First-principles data

With DFT-LDA, we obtain for wurtzite AlN with 16.7% Mg and 16.7% Hf on the cation sublattice ((0001)-oriented film at +2% biaxial strain, single Al<sub>32</sub>Mg<sub>8</sub>Hf<sub>8</sub>N<sub>48</sub> special quasirandom structure, lowest unconstrained polarization-switching path found for 48 formula units) (remark: not checked against measurements) a polarisation switching barrier of 50.8 meV per formula unit.
Calculations on diffusion of the interstitial N along the coincidence interface of C54 TiSi2(001) with Si-terminated 3C-SiC(111) (surface unit cell ratio 3:7, rotation angle 10.7°, SiC strain 1.6% and 1%, axis convention a < b < c) with r2SCAN meta-GGA (remark: this method missed its lab check; an idealized interface) yield an energy of the defect at the boundary minus that of the same defect in bulk TiSi<sub>2</sub> of -2.59 eV.